DFT results

| formula | symmetry | system | method | remark | result | measured |
|---|---|---|---|---|---|---|
| Ca3Au2C16 | P6/mmm | - | r²SCAN | - | incompressibility 124 GPa | - |
| Zr2TiGeO8 | I-42m | - | r²SCAN | - | formation energy from the elements -3.08 eV per atom | - |
| TaIr7 | P-6m2 | - | r²SCAN | - | total magnetic moment per atom 0.00 μB/atom | - |
| BaH2S4 | P21 | - | an optimally tuned hybrid (PBE-based) | - | tuned fraction of short-range exact exchange 29.8 %; spread of the Wannier function used for tuning 4.63 Å² | - |
| Zr5Sb3O | P6_3/mcm | - | r²SCAN | - | D_calc 7.88 g cm⁻³; cohesive energy per atom 5.55 eV per atom; DOS at EF 0.411 per eV per atom | - |
| Na6SeS5 | P31m | - | r2SCAN+rVV10 | - | cell volume per atom 22.3 Å³ per atom | - |
| Ta2Ir3Zn2 | I4/mmm | - | r²SCAN | - | D_calc 17.00 g cm⁻³; energy above the convex hull of competing phases 77 meV atom⁻¹; cohesive energy per atom 6.22 eV per atom; DOS at EF 0.57 per eV per atom | - |
| Cu3As | Cmcm | - | r²SCAN | - | formation energy from the elements 0.10 eV per atom | Cu3As (phase not stated): formation enthalpy = -2.8 kcal/mol, or -0.0304 eV/atom (298 K) |
| Ni3Cu | Pm-3m | - | r²SCAN | - | elastic shear modulus 88 GPa; tensile modulus 231 GPa | - |
| ZnNiSi2O6 | C2/c | (110) surface | r2SCAN+U | - | surface energy γ 0.95 J/m2 | - |
| NiV3O6 | R3 | (0001) surface | r²SCAN | - | surface energy γ 1.30 J/m2 | - |
| Sc4TiN4 | I4/m | dilute O impurity | r²SCAN | - | E_sol(O_N) -6.35 eV; E_sol(O_N) at the solubility limit 0.66 eV; ΔV per O-for-N substitution -0.8 Å^3 | - |
| V6C5 | P3112 | - | r²SCAN | - | incompressibility 251 GPa | - |
| Y2Mg2Si2Te | R3m | - | r2SCAN+rVV10 | - | elastic shear modulus 19 GPa; tensile modulus 52 GPa | - |
| Rb2Zr9N9 | P4/nmm | - | r2SCAN+rVV10 | - | total magnetic moment per atom 0.00 μB/atom | - |
| Mg8Hg4Ti8O11 | R-3m | - | r²SCAN | the magnetic order is undecided | total magnetic moment per atom 0.04 μB/atom | - |
| Ba3Sr2Sn4O13 | Cmcm | - | HSE06 | - | calculated smallest direct gap 3.47 eV; calculated band gap including spin-orbit coupling 3.43 eV | - |
| Ho14Si4As13 | P-3m1 | compare: mixture | PBEsol against the same mixture relaxed again | - | E(compound) − E(competing-phase mixture) in PBEsol 31 meV atom⁻¹ | - |
| Zn8P2SeS3Br2 | P1 | - | HSE06 | - | total magnetic moment per atom 0.00 μB/atom | - |
| LiGaTe2 | P4_12_12 | - | HSE06 | - | calculated bandgap 2.15 eV | LiGaTe2 (chalcopyrite, I-42d): band gap = 2.31 eV |
| Ba2Ca2Cu3O8 | I4/mmm | - | r²SCAN | - | formation energy from the elements -1.97 eV per atom | - |
| ZrTiCo2 | Fm-3m | - | r²SCAN | - | largest local moment 1.47 μ_B; Js 0.36 T; absolute value of the spin polarization at EF 54 %; E(lowest non-FM order) − E(FM) 22 meV per magnetic atom | - |
| SrBiNiTaO6 | R3 | - | HSE06 | - | total magnetic moment per atom 0.00 μB/atom | - |
| Zr5PtSb3 | P63/mcm | - | r²SCAN | - | calculated bandgap 0.00 eV | - |